DFT results

Within DFT-r2SCAN, a P vacancy with added F near the interface of pseudomorphic In0.5Ga0.5As on InP(001) (2.3 Å into the InP from interface 1) (remark: one site in one model; includes a wider rearrangement of the stack; its depth differs with its charge; not checked against measurements) is found to have a binding energy (positive if bound) relative to a free F atom (charge -1 before and after) of 4.59 eV.